Calculations on La2AuO4 (space group Cmce) with r²SCAN (remark: has imaginary modes) yield a most negative phonon frequency of -63 1/cm.
Calculations on SrMg2Ti2O7 (space group Imm2) with r²SCAN (remark: has imaginary modes) yield a most negative phonon frequency of -133 1/cm, a max. phonon frequency of 854 1/cm and a highest longitudinal-optic mode frequency at the Brillouin zone centre of 854 1/cm.
Calculations on Ba3F8 (space group Cm) with r²SCAN (remark: has imaginary modes) yield a most negative phonon frequency of -25 1/cm, a max. phonon frequency of 445 1/cm and a highest longitudinal-optic mode frequency at the Brillouin zone centre of 445 1/cm.
With r²SCAN+rVV10, we obtain for Sb8S9 (space group R-3m) (remark: has imaginary modes) a most negative phonon frequency of -73 1/cm.
Calculations on SrLaVO4 (space group I4mm) with r²SCAN+U (remark: has imaginary modes) yield a most negative phonon frequency of -67 1/cm, a max. phonon frequency of 817 1/cm and a highest longitudinal-optic mode frequency at the Brillouin zone centre of 723 1/cm.
With r²SCAN, we obtain for CuZn2Ta2O8 (space group C2/c) (remark: has imaginary modes) a most negative phonon frequency of -22 1/cm and a max. phonon frequency of 845 1/cm.
With r²SCAN, we obtain for YScN2 (space group P4/mmm) (remark: has imaginary modes) a most negative phonon frequency of -168 1/cm, a max. phonon frequency of 658 1/cm and a highest longitudinal-optic mode frequency at the Brillouin zone centre of 621 1/cm.
With r²SCAN, we obtain for Ge2SbO6 (space group C2/c) (remark: has imaginary modes) a most negative phonon frequency of -497 1/cm.
With r²SCAN, we obtain for BiBO3 (space group P2/c) (remark: has imaginary modes) a most negative phonon frequency of -71 1/cm, a max. phonon frequency of 1397 1/cm and a highest longitudinal-optic mode frequency at the Brillouin zone centre of 1397 1/cm.
Calculations on LaMoO4 (space group P4/nbm) with r²SCAN+U (remark: has imaginary modes) yield a most negative phonon frequency of -75 1/cm, a max. phonon frequency of 850 1/cm and a highest longitudinal-optic mode frequency at the Brillouin zone centre of 846 1/cm.
Calculations on CaMgCo2F8 (space group Cmmm) with r²SCAN+U (remark: has imaginary modes) yield a most negative phonon frequency of -49 1/cm, a max. phonon frequency of 566 1/cm and a highest longitudinal-optic mode frequency at the Brillouin zone centre of 566 1/cm.
Calculations on NbRu (space group P4/mmm) with r²SCAN (remark: has imaginary modes) yield a most negative phonon frequency of -158 1/cm and a max. phonon frequency of 239 1/cm.
With r²SCAN, we obtain for SrCuRuO5 (space group C2/c) (remark: has imaginary modes) a most negative phonon frequency of -51 1/cm.
With r²SCAN, we obtain for La3Rh4Ge4 (space group Immm) (remark: has imaginary modes) a most negative phonon frequency of -21 1/cm and a max. phonon frequency of 251 1/cm.
Calculations on Gd2Ti2O7 (space group C2/m) with r²SCAN (remark: has imaginary modes) yield a most negative phonon frequency of -32 1/cm, a max. phonon frequency of 919 1/cm and a highest longitudinal-optic mode frequency at the Brillouin zone centre of 919 1/cm.
Calculations on Sr3SnSe4 (space group P4/mmm) with r²SCAN+rVV10 (remark: has imaginary modes) yield a most negative phonon frequency of -78 1/cm, a max. phonon frequency of 202 1/cm and a highest longitudinal-optic mode frequency at the Brillouin zone centre of 202 1/cm.
With r²SCAN+U, we obtain for BaGaCr2O8 (space group P-3) (remark: has imaginary modes) a most negative phonon frequency of -143 1/cm.
With r²SCAN, we obtain for TiIrZnGa (space group F-43m) (remark: has imaginary modes) a most negative phonon frequency of -13 1/cm, a max. phonon frequency of 312 1/cm and a highest longitudinal-optic mode frequency at the Brillouin zone centre of 259 1/cm.
Calculations on SrCr(AsO4)2 (space group C2/m) with r²SCAN+U (remark: has imaginary modes) yield a most negative phonon frequency of -57 1/cm, a max. phonon frequency of 924 1/cm and a highest longitudinal-optic mode frequency at the Brillouin zone centre of 921 1/cm.
Calculations on θ-Ni2Si (space group P63/mmc) with r²SCAN (remark: has imaginary modes) yield a most negative phonon frequency of -71 1/cm and a max. phonon frequency of 421 1/cm.
Calculations on SrSb2Se4 (space group Cmcm) with r²SCAN+rVV10 (remark: has imaginary modes) yield a most negative phonon frequency of -56 1/cm.
With r²SCAN+rVV10, we obtain for Rb2AgInCl6 double perovskite (remark: has imaginary modes) a most negative phonon frequency of -44 1/cm and a max. phonon frequency of 315 1/cm.
With r²SCAN, we obtain for CaC2 (space group I4/mmm) (remark: has imaginary modes) a most negative phonon frequency of -17 1/cm and a max. phonon frequency of 1917 1/cm.
Calculations on SrFeCr2O8 (space group C2/m) with r²SCAN+U (remark: has imaginary modes) yield a most negative phonon frequency of -69 1/cm, a max. phonon frequency of 998 1/cm and a highest longitudinal-optic mode frequency at the Brillouin zone centre of 998 1/cm.
Calculations on Ba3CaTiWO9 (space group P6_3mc) with r²SCAN (remark: has imaginary modes) yield a most negative phonon frequency of -75 1/cm, a max. phonon frequency of 856 1/cm and a highest longitudinal-optic mode frequency at the Brillouin zone centre of 856 1/cm.
With r²SCAN+U, we obtain for Ti5TaO12 (space group C2/m) (remark: has imaginary modes) a most negative phonon frequency of -410 1/cm.
With r²SCAN+rVV10, we obtain for HfGe2F8 (space group C2/m) (remark: has imaginary modes) a most negative phonon frequency of -52 1/cm, a max. phonon frequency of 620 1/cm and a highest longitudinal-optic mode frequency at the Brillouin zone centre of 619 1/cm.
With r²SCAN+rVV10, we obtain for CdSe (space group P42/mnm) (remark: has imaginary modes) a most negative phonon frequency of -8 1/cm, a max. phonon frequency of 221 1/cm and a highest longitudinal-optic mode frequency at the Brillouin zone centre of 221 1/cm. When CdSe (wurtzite, P63mc) is measured, the zone-centre LO phonon is 213.9 cm⁻¹ (E1, Raman).
Calculations on B2 LaZn with r²SCAN (remark: has imaginary modes) yield a most negative phonon frequency of -15 1/cm and a max. phonon frequency of 124 1/cm.
Calculations on cubic double perovskite Sr2NiMoO6 with r²SCAN+U (remark: has imaginary modes) yield a most negative phonon frequency of -115 1/cm and a max. phonon frequency of 840 1/cm.
With r²SCAN+rVV10, we obtain for SbS (space group P-3m1) (remark: has imaginary modes) a most negative phonon frequency of -75 1/cm.
With r²SCAN+U, we obtain for Sr3MnTa2O9 (space group P-3m1) (remark: has imaginary modes) a most negative phonon frequency of -159 1/cm and a max. phonon frequency of 879 1/cm.